Calculated properties

| compound | space group | method | result |
|---|---|---|---|
| InSn$_{4}$Se$_{5}$ | #71 | r2SCAN+rVV10 | n(In 5s) per atom summed over filled states 1.5; normalized first moment of the occupied In 5s projected density of states about E$_{F}$ -4.36 eV; n(In 5p) per atom summed over filled states 1.4; n(Sn 5s) per atom summed over filled states 1.9; normalized first moment of the occupied Sn 5s projected density of states about E$_{F}$ -6.24 eV; n(Sn 5p) per atom summed over filled states 1.8 |
| K$_{4}$CdV$_{5}$O$_{15}$Cl | #75 | r2SCAN meta-GGA | K$_{0}$ 38 GPa |
| CsYBe$_{2}$F$_{8}$ | #155 | r2SCAN meta-GGA | n-type DOS effective mass 0.71 m_e; CB effective density of states at 300 K 1.5e+19 cm⁻³; energy separation to the next conduction band 0.92 eV; hole mass 21 m_e; density-of-states mass m$_{d}$* for holes 29 m_e; effective density of states for holes at T = 300 K 3.9e+21 cm⁻³ |
| Cd$_{2}$SnSiAs$_{4}$ | #121 | r2SCAN+rVV10 | n(Cd 4d) per atom summed over filled states 10; normalized first moment of the occupied Cd 4d projected density of states about E$_{F}$ -8.71 eV; n(Sn 5s) per atom summed over filled states 1.3; normalized first moment of the occupied Sn 5s projected density of states about E$_{F}$ -8.16 eV; n(Sn 5p) per atom summed over filled states 2.2; n(Si 3p) per atom summed over filled states 2.4 |
| MoCoB | Pnma | r2SCAN meta-GGA | DOS(E$_{F}$) 0.26 per eV per atom |
| Na$_{2}$CePaS$_{4}$ | #10 | HSE06 hybrid DFT | calculated band gap 0.0 eV |
| Ti5Fe4Ir | P4/mmm | r2SCAN meta-GGA | elastic modulus c$_{11}$ 236 GPa; elastic modulus c$_{12}$ 53.2 GPa; elastic modulus c$_{13}$ 21.0 GPa; elastic modulus c$_{33}$ 161 GPa; elastic modulus c$_{44}$ 60.1 GPa; elastic modulus c$_{66}$ 75.7 GPa |
| LaPtAg | #62 | r2SCAN meta-GGA | elastic modulus c$_{44}$ 34.5 GPa; elastic modulus c$_{55}$ 25.8 GPa; elastic modulus c$_{66}$ 36.0 GPa |
| BiSc$_{2}$SbO$_{8}$ | #65 | r2SCAN meta-GGA | nearest-neighbour bond length d(Sb–O) 1.96 Å; nearest-neighbour bond length d(Bi–O) 2.04 Å; nearest-neighbour bond length d(Sc–O) 2.08 Å |
| Ag$_{2}$CuNiF$_{6}$ | #14 | HSE06 hybrid DFT | calculated direct gap E$_{g}$^dir 3.83 eV |
| ScNiRhSi$_{3}$ | #139 | r2SCAN meta-GGA | mean atoms-in-molecules (AIM) basin volume for Sc 10.9 Å³; mean atoms-in-molecules (AIM) basin volume for Ni 15.6 Å³; mean atoms-in-molecules (AIM) basin volume for Rh 18.5 Å³; mean atoms-in-molecules (AIM) basin volume for Si 14.7 Å³ |
| SrRu$_{2}$GeN | #63 | r2SCAN meta-GGA | ε$_{1}$ at 633 nm 2.4; absorptive part ε$_{2}$ of the complex permittivity for 633 nm light 22 |